Simulation summary

We ran r²SCAN+rVV10 on PbSnSSe (Amm2) and found that its hole conductivity effective mass (directional harmonic mean) is 0.169 mₑ. We ran DFT-PBEsol on a sheet of HfZrSeS3O2 (biaxial in-plane strain ε = -1%) and found that its hole conductivity effective mass (directional harmonic mean) is 0.326 mₑ, its strain energy is 1.834 meV per atom and its mean in-plane stress (σ_xx + σ_yy)/2 (negative in compression) is -1.399 N/m. When MgTiO3 (magnesium metatitanate) (P4mm) is calculated with DFT-PBE (remark: doubtful), the hole conductivity effective mass (directional harmonic mean) is 1.443 mₑ. We ran PBE+D3 on TeSiO4 (Cmmm) and found that its hole conductivity effective mass (directional harmonic mean) is 0.506 mₑ. When Ge5Si3 (R3m) (+2.25% uniaxial strain along [0001], other dimensions held) is calculated with DFT (LDA), the hole conductivity effective mass (directional harmonic mean) is 0.092 mₑ, the strain energy is 5.590 meV per atom and the uniaxial tensile stress (negative in compression) is 3.604 GPa. When GeSiO4 (C2) (at 6 GPa) is calculated with DFT (LDA) (remark: doubtful), the hole conductivity effective mass (directional harmonic mean) is 2.626 mₑ. We ran mBJ on Zn2SnSiO6 (R3) (-2.4% biaxial strain in the (0001) plane) (remark: doubtful) and found that its hole conductivity effective mass (directional harmonic mean) is 2.132 mₑ. When As2STe2 (R3m) is calculated with PBE+D3(BJ) (remark: doubtful: the gap is so narrow that the bands may be inverted), the hole conductivity effective mass (directional harmonic mean) is 0.043 mₑ. When ordered Hf0.25Ti0.75O2 (Cm) (under biaxial strain of -3.6% in the (001) plane, other dimensions fixed) is calculated with WC, the hole conductivity effective mass (directional harmonic mean) is 2.586 mₑ. We ran TPSS on LiYO2 (I41/amd) (on the lattice of LiInO2) and found that its hole conductivity effective mass (directional harmonic mean) is 0.769 mₑ. When ordered CdSe0.4Te0.6 (I-4m2) is calculated with r²SCAN+rVV10, the hole conductivity effective mass (directional harmonic mean) is 0.211 mₑ. When ordered In0.25Al0.75As (P-43m) (under uniaxial strain of +0.75% in the [001] direction) is calculated with GLLB-SC, the hole conductivity effective mass (directional harmonic mean) is 0.243 mₑ. When LaYNb2O8 (I-4) (on the lattice of LaScNb2O8) is calculated with RPBE (remark: doubtful), the hole conductivity effective mass (directional harmonic mean) is 1.921 mₑ. When alumotantite (aluminium tantalate) (under biaxial strain of -1% in the (001) plane) is calculated with DFT-PBEsol (remark: doubtful), the hole conductivity effective mass (directional harmonic mean) is 0.953 mₑ. When AgBO2 (silver metaborate) (P21/c) is calculated with DFT-PBEsol (remark: doubtful), the hole conductivity effective mass (directional harmonic mean) is 3.509 mₑ. When InGa5N6 (R3) is calculated with rev-vdW-DF2, the hole conductivity effective mass (directional harmonic mean) is 0.329 mₑ. We ran DFT-PBEsol on Zn6S2Se3Te (Cm) (under uniaxial strain of -1.2% in the [010] direction) (remark: doubtful) and found that its hole conductivity effective mass (directional harmonic mean) is 0.477 mₑ. We ran DFT-PBE on a sheet of GeSe (germanium monoselenide) and found that its hole conductivity effective mass (directional harmonic mean) is 0.212 mₑ. When In2GaAlS6 (R3) is calculated with DFT-PBEsol, the hole conductivity effective mass (directional harmonic mean) is 0.635 mₑ. We ran DFT (LDA) on Sc2GaAlO6 (R3) (-3% biaxial strain in the (0001) plane) (remark: doubtful) and found that its hole conductivity effective mass (directional harmonic mean) is 4.100 mₑ. When LaN3O9 (C2221) is calculated with DFT (r2SCAN) (remark: doubtful), the hole conductivity effective mass (directional harmonic mean) is 1.324 mₑ. We ran RPBE+D3 on Sr3PCl3 (Pm-3m) and found that its hole conductivity effective mass (directional harmonic mean) is 0.414 mₑ. We ran PBE+D3 on ordered Ga0.5Al0.5P (P3m1) (under uniaxial strain of -0.75% in the [11-20] direction) and found that its hole conductivity effective mass (directional harmonic mean) is 0.316 mₑ, its strain energy is 0.474 meV per atom and its uniaxial tensile stress (negative in compression) is -0.975 GPa. We ran DFT-PBE on ordered In0.5Sc0.5N (P3m1) (under biaxial strain of -1% in the (0001) plane) (remark: doubtful) and found that its hole conductivity effective mass (directional harmonic mean) is 1.089 mₑ.